Pb2ZnF6 (I4/mmm, tetragonal) by GGA-PBE → E_f -2.30 eV per atom
FeCo2NiB4 (Pm, monoclinic) by GGA-PBEsol → E_f -0.43 eV per atom
InSb3Se2Te4 (Pm, monoclinic) by PET-MAD-S 1.6+D3(BJ) (machine-learned potential) → E_f -0.29 eV per atom
K2B2MnO6 (R-3m, rhombohedral) by PBE+U → E_f -2.35 eV per atom
Na2NiVF7 (Imma, orthorhombic) by PBE+U → E_f -2.94 eV per atom
Sr4ScNbSe8 (C2/m) by GGA-PBE → E_f -1.52 eV per atom
NiMoP (P-62m, hexagonal) by GGA-PBE (remark: doubtful: it includes the strain energy of another functional's geometry) → E_f -0.25 eV per atom
Cd3SSeTe (P3m1, trigonal) by PET-OMAD-S (machine-learned potential) → E_f -0.49 eV per atom
juangodoyite (Na2CuC2O6) (P21/c) by GGA-PBE → E_f -1.48 eV per atom
Ga5AlAs6 (P3m1, trigonal) by r²SCAN → E_f -0.49 eV per atom
Ga2AsN (Cm, monoclinic) by revTPSS (remark: doubtful: it includes the strain energy of another functional's geometry) → E_f -0.23 eV per atom
H2PbCr2As2O10 (C2/m, monoclinic) by GGA-PBE → E_f -1.43 eV per atom
Mn6IrPd (P-6m2, hexagonal) by GGA-PBE (remark: doubtful) → E_f -0.07 eV per atom
Li8S (Immm) by TPSS (remark: doubtful: it includes the strain energy of another functional's geometry) → E_f -0.35 eV per atom
SrAl2HfO6 (R32, rhombohedral) by GGA-PBEsol → E_f -3.06 eV per atom
BaSnNb2O6 (P4/mmm) by GGA-PBEsol → E_f -2.51 eV per atom
Ba2Ca3As2O2 (I4/mmm) by r²SCAN (remark: doubtful: it includes the strain energy of another functional's geometry) → E_f -2.02 eV per atom
SrCu2O2 (I41/amd, tetragonal) by revPBE (remark: doubtful: it includes the strain energy of another functional's geometry) → E_f -1.28 eV per atom
InAl3O6 (R-3, rhombohedral), R3 ordering, 12% unlike pairs by GGA-PBE (remark: doubtful: it includes the strain energy of another functional's geometry) → E_f -2.59 eV per atom
Ca2SeTe (P-6m2, hexagonal) by LDA → E_f -1.90 eV per atom
Zr3Si3N8 (C2) by revPBE (remark: doubtful: it includes the strain energy of another functional's geometry) → E_f -0.94 eV per atom
GaAlPSb (R3m, rhombohedral) by GGA-PBE → E_f -0.28 eV per atom
ScGaN2 (I41/amd, tetragonal) by GGA-PBEsol → E_f -1.11 eV per atom
InGa2Sb2As (P3m1) by GGA-PBEsol → E_f -0.11 eV per atom